Calculated properties

- gas-phase reaction ZnMe(OSiH3) → Zn(OSiH3) + Me: a collision-limit estimate on PBE0-D3(BJ) (remark: not checked against measurements) log10 of an upper bound on the high-pressure rate constant in s⁻¹ (200 °C) -16.8, log10 of an upper bound on the high-pressure rate constant in s⁻¹ (300 °C) -10.8, log10 of an upper bound on the high-pressure rate constant in s⁻¹ (400 °C) -6.6
- S substituting for Si at the coincidence interface of tetragonal MoSi2(110) with Si-terminated 3C-SiC(111), 1 solute per 0.71 nm², 4:9 surface unit cell match, twist angle 0.1°, SiC strain -2% and -2.3%: GGA-PBEsol (remark: not checked against measurements; an idealized interface, with no sites tried inside the SiC) segregation energy from a substitutional site in bulk MoSi2 (negative if bound) (most stable site) -1.84 eV
- HfO₂, polar orthorhombic Pca21 structure, O sublattice 3.12% vacant with no charge compensation, (111) film at -2% biaxial strain, Hf32O62 cell, lowest unconstrained path found for polarization reversal in 32 formula units: GGA-PBEsol (remark: not checked against measurements; a path that begins at a vacancy wasn't tried) switching barrier 26.3 meV per formula unit
- amorphous Ga2O3, O atom (bonded to 3 Ga; 2.57 Å from the defect) at interstitial H (charge +1; as a hydroxyl; nearest metals Ga at 2.4 Å, Ga at 2.5 Å, Ga at 2.6 Å, Ga at 2.6 Å and Ga at 2.7 Å): r²SCAN (remark: such values missed their lab check; a learned potential made the glass) quadrupole coupling C_Q of ¹⁷O 6.62 MHz, field-gradient asymmetry η 0.37
- GaSb [F4̄3m], 1/2[11̄0](111) slip, shuffle-set slip, 10×10²⁰ conduction electrons per cubic centimeter: r²SCAN (remark: not checked against measurements) unstable stacking fault energy (relaxed only along the normal) 774 mJ/m², fraction of the slip at the energy's maximum (relaxed only along the normal) 0.5, greatest restoring stress (relaxed only along the normal) 5.70 GPa
- gaseous ReO, name: rhenium monoxide: CCSD(T)//ωB97X-D3(BJ) (remark: not checked against measurements; a ground state's spin is unsure; lacks the spin-orbit correction) adiabatic ionization energy 8.38 eV, vertical electron affinity 1.49 eV, adiabatic electron affinity 1.65 eV
- reaction 9 Mo(s) + SiH(CH3)3(g) → Mo3Si(s) + 3 Mo2C(s) + 5 H2(g): rev-vdW-DF2 (remark: not checked against measurements) electronic reaction energy -0.71 eV, reaction free energy with each gas at 1 bar (200 °C) -3.59 eV, reaction free energy with each gas at 1 bar (300 °C) -4.00 eV, reaction free energy with each gas at 1 bar (400 °C) -4.42 eV
- TiSi₂ [Fddd], self-supporting film (orientation (001), thickness 1.07 nm), a shortest and c longest, 5 atomic planes, 5.1 ordered N adatoms per nm² on the top side, I ∥ [11̄0] at 300 K: PBEsol on rescaled r²SCAN geometries (remark: not checked against measurements) ballistic conductance per width (Fermi level shifted by -0.2 eV) 5.74 G₀/nm, ballistic conductance per width (Fermi level shifted by -0.1 eV) 4.78 G₀/nm, ballistic conductance per width (Fermi level shifted by +0.1 eV) 5.28 G₀/nm, ballistic conductance per width (Fermi level shifted by +0.2 eV) 5.97 G₀/nm
- InGaZnO4 (R3m) with F on 2.78% of the O sites (1.4×10²¹ cm⁻³), crystal with Ga and Zn in separate layers, periodic array of neutral dopants, site beside 1 Ga and 3 Zn, at the undoped r2SCAN lattice, site symmetry m, no spin-orbit coupling: LAK on r²SCAN geometries (remark: not checked against measurements; another form is close in energy, and other methods may prefer it) band velocity relative to the undoped band's (corrected for the array's band folding, at the Fermi surface) 1, spectral weight kept by the unfolded band (at the Fermi surface) 98 %, share of the band on F (at the Fermi surface) 0.6 %, share of the band on the replaced atom before doping (at the Fermi surface) 1.2 %
- germanium (100) surface, 2×1 dimer reconstruction, with one hydrogen atom on each dimer atom, BCl3 adsorbed, 1.28 nm² surface unit cell: r²SCAN+rVV10 shortest distance from the molecule's B to the surface's H 1.44 Å, elongation of the molecule's most stretched B-Cl bond on adsorption 4 %
- amorphous In-Ga-Zn oxide (In:Ga:Zn = 3:1:1), O atom (bonded to 2 In and 2 Ga; to 2 In and 1 Ga without the defect; 2.98 Å from the defect) at interstitial H (charge -1; as a hydroxyl; nearest metals Ga at 2.5 Å, In at 2.7 Å, In at 3.0 Å, In at 3.0 Å and In at 3.3 Å): HSE06 on r²SCAN geometries (remark: such values missed their lab check; a learned potential made the glass; it may ionize in a larger cell; metals trap two of the electrons, and in HSE06 such forms are almost never as stable as charge +1; includes a lasting rearrangement of the glass) quadrupole coupling C_Q of ¹⁷O 2.60 MHz
- SiCl₄ adsorbed on single-layer MoSe₂ without a substrate, non-dissociative adsorption, θ = 0.66 nm⁻²: r²SCAN+rVV10 deformation energy of the surface 0.00 eV, deformation energy of the adsorbate 0.00 eV, interaction energy of the deformed adsorbate and surface -0.38 eV, nonlocal dispersion term of the adsorption energy -0.30 eV, zero-point energy change on adsorption 0.01 eV, highest harmonic wavenumber of the adsorbate 614 cm-1
- gas-phase reaction Al(CH3CH(CH2)CH3)2I → Al(CH3CH(CH2)CH3)I + CH3CH(CH2)CH3: a collision-limit estimate on r²SCAN-D4//PBE0-D3(BJ) with Lindemann falloff (remark: not checked against measurements) log10 of an upper bound on the rate constant in s⁻¹ (300 °C, in 100 Pa of N2) -5.9
- adsorbate-free Si(100) with tilted dimers in a p(2×2) arrangement, band of the antisymmetric C-H stretch of CH3 bonded to Si (6 modes per cell) at the reacting site after the step SiMe3Cl → SiMe3* + Cl*, 1.2 nm² supercell: r²SCAN+rVV10 (remark: not checked against measurements; this method's intensities are noisy on Si and Ge, and weak ones by twofold or more; the product may have lower forms) infrared intensity (per cell, field normal to the surface) 14 km/mol
- wurtzite Ga0.75Sc0.25N with Lu on 16.7% of the cation sites, stress-free, one quasi-random Ga28Sc12Lu8N48 cell: r²SCAN+rVV10 (remark: this method missed its lab check) optical permittivity perpendicular to c 5.86, optical permittivity along c 6.03
- 3C-SiC, H dopant on a C site, q = +3, n_def = 1 × 10²⁰ cm⁻³, no scattering by free carriers: r²SCAN + T-matrix and Boltzmann transport (remark: this method missed its lab check on dopants that give free carriers; the defect's scattering is probably a little low; rough, as an atom is too loosely held to be harmonic) reduction of the lattice thermal conductivity at 300 K 64 %, added thermal resistivity at 300 K 3.6 m K/kW